Platinum at an interstitial site in BiSbTe3 (P2/m) (ordered phase of the alloy) was studied in HSE, where its shortest Pt–Sb bond length, q = 0 equals 2.53 Å.